RPBE on rescaled rev-vdW-DF2 geometries gives outward H diffusion at RhAl(110) (Al/Rh termination) (absorbed H (up to 2.15 Å deep) to adsorbed, each in its lowest-energy site, 1.3 atoms/nm²) (remark: not checked against measurements) an overall activation energy (no ZPE) of 0.02 eV.

ωB97X-D3(BJ) predicts that gaseous MnF2 (name: manganese difluoride) has a Mn–F distance (center to ligand) of 1.802 Å and a F–Mn–F valence angle of 180 deg.

PBE0-D3(BJ)//ωB97X-D3(BJ) gives the gas-phase dissociative ionization e⁻ + CH2OMe → HCHO⁺ + CH3 + 2 e⁻ (parent molecule: methoxymethyl radical) (remark: not checked against measurements) an E_th (thermochemical, 0 K) of 11.18 eV.

HSE06 on r2SCAN geometries predicts that an O atom (bonded to 3 Ga; 3.58 Å from the defect) at an O vacancy (charge 0; the missing O was bonded to 4 Ga; nearest metals Ga at 1.8 Å, Ga at 2.1 Å, Ga at 2.3 Å, Ga at 2.3 Å and Ga at 3.2 Å) in amorphous In-Ga-O with In:Ga = 1:2 (remark: such values missed their lab check; a learned potential made the glass) has a ¹⁷O quadrupole coupling C_Q (eQV_zz/h) of 6.27 MHz.

RPBE ΔSCF on r2SCAN+rVV10 geometries predicts that a surface Ni atom (bonded to 4 Si, and to Cl of the adsorbate; 0.2 Å above the adsorbate-free surface's top heavy atom) beside reacted SiH2Cl2 (split into ClH2Si (on Ni and Si) and Cl (on Si)) on bare NiSi(010), in the setting Pnma, whose b is the shortest axis (coverage 0.89 per nm²) (remark: its lab check passed, but had no case like this; the thin slab distorts; the surface is metastable, as it has a lower form; other products may be lower) has a Ni 2p3/2 binding energy shift relative to the substrate peak of -0.91 eV.

RPBE//rev-vdW-DF2 predicts that the reaction C6H6* → cyclo[CCHCHCHCHCH]* + H* on Si-terminated C54-TiSi2(111) precovered with 18.4 Si per nm² (1.36 nm² cell) (remark: the surface itself rearranges; the layer rearranges into a lower form than its reference; the layer is metastable; only an estimate, as no saddle converged) has a TS energy vs. gas-phase reactant of 0.71 eV.

HSE06 on r2SCAN geometries gives a metal with a share of the trapped electrons at interstitial H (charge -1; with two electrons trapped on metals) in amorphous mixed oxide of indium, gallium and zinc in the atomic proportions 10:1:1 (remark: such values missed their lab check, which had only other elements; a learned potential made the glass; most sites may ionize in a larger cell; some sites aren't minima in HSE06; most sites include a lasting rearrangement of the glass; most sites are probably less stable than at charge +1) a site-averaged magnitude of C_Q for ¹¹⁵In (23 sites with In in that position) of 241 MHz, a minimum magnitude of the ¹¹⁵In quadrupolar coupling constant C_Q over 23 In sites of 112 MHz, a ¹¹⁵In nuclear quadrupole coupling constant C_Q (absolute value, maximum over 23 indium sites) of 406 MHz, a spread (1 s.d.) in the absolute value of the nuclear quadrupole coupling constant C_Q of ¹¹⁵In among 23 sites where the atom is indium of 85 MHz, a mean magnitude of the ¹¹⁵In quadrupolar coupling constant C_Q over the 7 sites coordinated by 3 O of 272 MHz and a mean magnitude of the ¹¹⁵In quadrupolar coupling constant C_Q over the 14 sites coordinated by 4 O of 233 MHz.

PBEsol ΔSCF on r2SCAN+rVV10 geometries predicts that a surface Ru atom (bonded to 6 Al and 4 Ru, and to O and C of the adsorbate; 0.1 Å above the adsorbate-free surface's top heavy atom) beside reacted Co(CO)3(NO) (split into C2CoNO3 (on Al and Ru) and CO (on Ru)) on clean (110)-oriented RuAl surface (adsorbate coverage of 1.00 per nm²) (remark: its lab check passed, but had no case like this; its calibration, in a metal, may not carry over; other products may be lower) has a Ru 3d5/2 core-level binding energy (CLBE, Fermi-level reference, aligned to one measured peak) of 278.79 eV.